Calculated properties

alpha-aluminum(III) oxide (R-3c), N dopant on an O site next to a Zn dopant on an Al site (N$_{O}$–Zn$_{Al}$), charge 0, spin 1, about C1 symmetry, nucleus: O with 4 Al at 1.85 to 2.03 Å, 2.7 Å from the atom with the most spin / r2SCAN on HSE06 geometries (remark: in a test radical the isotropic part was over 25% off the all-electron value) / Fermi contact hyperfine coupling a$_{iso}$ of ¹⁷O: -6.82 MHz / ¹⁷O anisotropic hfi parameter (A∥ − a)/2: -4.13 MHz
baddeleyite (zirconium(IV) oxide), Y dopant on a Zr site (Y$_{Zr}$), charge +1, spin 1, about C1 symmetry, nucleus: O with 3 Zr at 2.07 to 2.17 Å, 2.66 Å from the atom with the most spin / HSE06 (remark: a lower, rearranged state exists) / Fermi contact hyperfine coupling a$_{iso}$ of ¹⁷O: -4.79 MHz / ¹⁷O anisotropic hfi parameter (A∥ − a)/2: -5.00 MHz / e²qQ/h for ¹⁷O: 0.84 MHz / asymmetry parameter of the electric-field-gradient (EFG) tensor: 0.85 / local spin population from Voronoi analysis: 0.057 electrons / atomic s spin population ρ$_s$ (PAW sphere): 0.002 electrons
ordered Hf$_{0.5}$Zr$_{0.5}$O$_2$ (Pc), Al dopant on a Hf site next to an Y dopant on a Zr site (Al$_{Hf}$–Y$_{Zr}$), polar orthorhombic phase, Hf and Zr in alternate (001) planes, charge -1, spin 1/2, about C1 symmetry, nucleus: O with 1 Al at 1.93 Å, 1 Hf at 2.37 Å and 1 Y at 2.45 Å, with the most spin / HSE06 (remark: this charge is never the stable one) / Fermi contact hyperfine coupling a$_{iso}$ of ¹⁷O: -49.0 MHz / ¹⁷O anisotropic hfi parameter (A∥ − a)/2: -123 MHz / e²qQ/h for ¹⁷O: -13.4 MHz / asymmetry parameter of the electric-field-gradient (EFG) tensor: 0.31 / local spin population from Voronoi analysis: 0.811 electrons / atomic s spin population ρ$_s$ (PAW sphere): 0.012 electrons
ferroelectric orthorhombic hafnium(IV) oxide, Ti dopant on a Hf site (Ti$_{Hf}$), charge +1, spin 1/2, about C1 symmetry, nucleus: O with 1 Ti at 1.89 Å and 2 Hf at 2.22 to 2.52 Å, 2.29 Å from the atom with the most spin / HSE06 (remark: a lower, rearranged state exists; the electron may be partly the host's own) / Fermi contact hyperfine coupling a$_{iso}$ of ¹⁷O: -44.4 MHz / ¹⁷O anisotropic hfi parameter (A∥ − a)/2: -59.8 MHz / e²qQ/h for ¹⁷O: -5.75 MHz / asymmetry parameter of the electric-field-gradient (EFG) tensor: 0.56 / local spin population from Voronoi analysis: 0.375 electrons / atomic s spin population ρ$_s$ (PAW sphere): 0.008 electrons
beta-Ga2O3 (C2/m), C on O's site next to Fe on Ga's site, charge +3, spin 2, on the Ga site with 6 O at a mean 2.00 Å and the O site with 3 Ga at a mean 1.87 Å, about Cs symmetry, nucleus: O with 1 C at 1.29 Å and 1 Ga at 1.96 Å, 2.71 Å from the atom with the most spin, mean of 2 alike / PBEsol on HSE06 geometries / Fermi contact hyperfine coupling a$_{iso}$ of ¹⁷O: -3.62 MHz / ¹⁷O anisotropic hfi parameter (A∥ − a)/2: -1.46 MHz / local spin population from Voronoi analysis: 0.030 electrons
alpha-quartz silicon(IV) oxide (P3$_2$21), Zr dopant on a Si site next to a Zr dopant on a Si site (Zr$_{Si}$–Zr$_{Si}$), charge -1, spin 1/2, about C1 symmetry, nucleus: O with 2 Si at 1.61 to 1.62 Å, 3.58 Å from the atom with the most spin / PBEsol on HSE06 geometries (remark: a lower, rearranged state exists) / Fermi contact hyperfine coupling a$_{iso}$ of ¹⁷O: -15.7 MHz / ¹⁷O anisotropic hfi parameter (A∥ − a)/2: -0.80 MHz / e²qQ/h for ¹⁷O: -4.96 MHz / local spin population from Voronoi analysis: 0.023 electrons
cubic yttrium sesquioxide, Bi dopant on an Y site (Bi$_{Y}$), charge -3, spin 1/2, on the Y site with 6 O at a mean 2.28 Å, about C1 symmetry, nucleus: O with 3 Y at 2.14 to 2.26 Å, 3.26 Å from the atom with the most spin / r2SCAN on HSE06 geometries (remark: this charge is never the stable one; in a test radical the isotropic part was over 25% off the all-electron value) / Fermi contact hyperfine coupling a$_{iso}$ of ¹⁷O: -10.5 MHz / ¹⁷O anisotropic hfi parameter (A∥ − a)/2: -2.10 MHz
monoclinic InGaZnO$_4$ (indium gallium zinc oxide) (P2/m), Au dopant on a Ga site (Au$_{Ga}$), Ga and Zn ordered in rows, charge -1, spin 1/2, about Cs symmetry, nucleus: O with 1 Ga at 1.91 Å, 2 Zn at 2.03 Å and 1 Au at 2.14 Å, 2.14 Å from the atom with the most spin / DD-PBE0 on HSE06 geometries / Fermi contact hyperfine coupling a$_{iso}$ of ¹⁷O: -51.9 MHz / ¹⁷O anisotropic hfi parameter (A∥ − a)/2: -19.1 MHz / e²qQ/h for ¹⁷O: -2.00 MHz / local spin population from Voronoi analysis: 0.112 electrons
argutite (germanium(IV) oxide), As dopant on a Ge site next to a Si dopant on a Ge site (As$_{Ge}$–Si$_{Ge}$), charge 0, spin 1/2, about C2v symmetry, nucleus: O with 2 Ge at 1.87 to 1.90 Å and 1 As at 1.95 Å, 1.95 Å from the atom with the most spin, mean of 2 alike / HSE06 (remark: this charge is never the stable one) / Fermi contact hyperfine coupling a$_{iso}$ of ¹⁷O: -105 MHz / ¹⁷O anisotropic hfi parameter (A∥ − a)/2: -16.0 MHz / e²qQ/h for ¹⁷O: 8.36 MHz / asymmetry parameter of the electric-field-gradient (EFG) tensor: 0.07 / local spin population from Voronoi analysis: 0.098 electrons / atomic s spin population ρ$_s$ (PAW sphere): 0.012 electrons
rutile TiO2 (P42/mnm), Ni on Ti's site, charge +2, spin 1, about Cs symmetry, nucleus: O with 1 Ni at 1.87 Å and 2 Ti at 1.93 to 2.10 Å, 2.6 Å from the atom with the most spin / DD-PBE0 on HSE06 geometries (remark: a lower, rearranged state exists; the ground state is unsure) / Fermi contact hyperfine coupling a$_{iso}$ of ¹⁷O: -4.82 MHz / ¹⁷O anisotropic hfi parameter (A∥ − a)/2: 3.08 MHz / e²qQ/h for ¹⁷O: -7.62 MHz / local spin population from Voronoi analysis: 0.058 electrons